{"compound": "amorphous In-Ga-Zn oxide (In:Ga:Zn = 2:1:3)", "system": "Zn atom (neighbours O at 1.98, 1.98 and 2.00 Å; H at 1.62 Å; nearest metal Zn at 2.71 Å; 1.62 Å from the defect) at an O vacancy with one H 2.9 Å away (charge 0; as H on metal; the missing O was bonded to 3 In; the metals nearest to the vacant site are In at 2.1 Å, In at 2.5 Å, In at 2.6 Å, Ga at 2.7 Å and Ga at 3.1 Å)", "method": "LAK on r2SCAN geometries", "remark": "not checked against measurements; a learned potential made the glass; the structure isn't a minimum in HSE06; it may ionize in a larger cell; the isotropic part lacks core polarization; this form is never the stable one in HSE06", "isotropic ⁶⁷Zn hyperfine coupling [MHz]": 10.1, "principal ⁶⁷Zn hyperfine value (smallest in size) [MHz]": 9.1, "principal ⁶⁷Zn hyperfine value (middle in size) [MHz]": 9.3, "principal ⁶⁷Zn hyperfine value (largest in size) [MHz]": 11.9}
{"compound": "amorphous Ga-Zn oxide (Ga:Zn = 1:5)", "system": "Zn atom (neighbours O at 1.96, 1.97 and 2.22 Å; nearest metal Zn at 2.60 Å; 2.19 Å from the defect) with the most spin in its sphere at an O vacancy holding one H (charge 0; as H on metal; the missing O was bonded to 4 Zn; nearest metals Zn at 1.9 Å, Zn at 1.9 Å, Zn at 2.2 Å, Zn at 2.7 Å and Zn at 2.9 Å)", "method": "HSE06 on r2SCAN geometries", "remark": "not checked against measurements; a learned potential made the glass; it may ionize in a larger cell; the isotropic part lacks core polarization; this form is never the stable one in HSE06", "isotropic ⁶⁷Zn hyperfine coupling [MHz]": 367, "principal ⁶⁷Zn hyperfine value (smallest in size) [MHz]": 355, "principal ⁶⁷Zn hyperfine value (middle in size) [MHz]": 358, "principal ⁶⁷Zn hyperfine value (largest in size) [MHz]": 386}